Calculated properties

Crystal	Symmetry	Case	Theory	Remark	Result
(112̄0) TiW₆ surface	No. 148	film 11.8 angstroms in thickness	optB88-vdW	-	density of states N(E) averaged over approximately E_F ± 0.2 eV 0.747 states/eV per atom
(010) Mn₂Ag₂AlS₆ surface	No. 12	film 15.2 angstroms in thickness	DFT-HSE06	-	density of states N(E) averaged over approximately E_F ± 0.2 eV 0.121 states/eV per atom; spin polarization around the Fermi energy 100 %; maximum site-projected spin moment 3.675 μB
Zr₂InN	-	(112̄0)-oriented film, about 10 Å thick, orientation given in the ordered crystal's axes, with aluminum in place of the outermost indium	DFT-r2SCAN	-	density of states N(E) averaged over approximately E_F ± 0.2 eV 0.455 states/eV per atom
TiWCN	No. 143	substitutional vanadium on the titanium site (site 3 of 3), 1/9 substitution	r2SCAN+rVV10	-	density of states N(E) averaged over approximately E_F ± 0.4 eV 0.320 states/eV per atom
Cs₂AsP₂	No. 12	-	DFT-HSE06	-	crystal density 3.499 g/cm³; average nearest-neighbor distance ⟨d_NN⟩ 2.781 Å; length of lattice vector a 9.591 Å; lattice constant b 10.26 Å; unit-cell parameter c 9.055 Å; β (conventional cell) 121.0 degrees
Sc₂InGaO₆	No. 148	-	MACE-MPA-0+D3(BJ) (machine-learned potential)	-	arithmetic mean of the Voigt and Reuss shear moduli 66.71 GPa; E_VRH 172.5 GPa; single-crystal elastic constant C11 277.6 GPa; single-crystal elastic constant C12 123.2 GPa; single-crystal elastic constant C13 73.80 GPa; single-crystal elastic constant C33 191.4 GPa
GaAl₂BN₄	No. 82	-	PET-MAD-S 1.6+D3(BJ) (machine-learned potential)	-	bulk modulus K 229 GPa
W₄STe₇	No. 6	substitutional arsenic on the tellurium site (AsTe) (site 6 of 7), 1/14 substitution	rVV10	doubtful: the moment doesn't fit the electron count, so bands are partly filled on this k-mesh	theoretical largest energy gap near the Fermi level 0.296 eV; theoretical energy separation between the highest filled and lowest empty states 0.000 eV
KRuO₃	No. 166	-	DFT-r2SCAN	-	density of states N(E) averaged over approximately E_F ± 0.2 eV 0.502 states/eV per atom
(110) PdAg₂F₅ surface	No. 15	film 9.6 angstroms in thickness	DFT-PBEsol	-	E_vac − E_CBM 5.38 eV
Ir₂As₂TeSe	No. 4	-	vdW-DF-cx	doubtful: it includes the strain energy of another functional's geometry	ΔH_f -0.44 eV atom⁻¹
(101̄0) Mg₃Y₃PdCu₂ surface	No. 189	film 6.4 angstroms in thickness	DFT-PBEsol	-	workfunction 3.06 eV
CsKI₂O₆	No. 6	-	PBEsol+D3(BJ)	doubtful: it includes the strain energy of another functional's geometry	ΔH_f -1.10 eV atom⁻¹
Mg8Ga	I4/mmm	-	DFT-PBEsol	-	single-crystal elastic constant C33 55.09 GPa; single-crystal elastic constant C44 24.02 GPa; Poisson's ratio (Voigt–Reuss–Hill average) 0.296; longitudinal wave velocity of the polycrystalline aggregate 5.333 km s⁻¹; aggregate shear-wave velocity V_S 2.869 km s⁻¹; elastic Debye temperature θ_D 343.0 K
In3GaTeSe3	Pmn21	neutral Ga-on-Se antisite (site 3 of 3), 32-atom cell	HSE06+D3(BJ)	-	theoretical energy separation between the highest filled and lowest empty states 0.000 eV; maximum site-projected spin moment 0.196 μB
Sc4AsTe4	I4/m	-	DFT-r2SCAN	-	single-crystal elastic constant C33 130.3 GPa; single-crystal elastic constant C44 26.22 GPa; Poisson's ratio (Voigt–Reuss–Hill average) 0.224; longitudinal wave velocity of the polycrystalline aggregate 4.353 km s⁻¹; aggregate shear-wave velocity V_S 2.596 km s⁻¹; elastic Debye temperature θ_D 285.4 K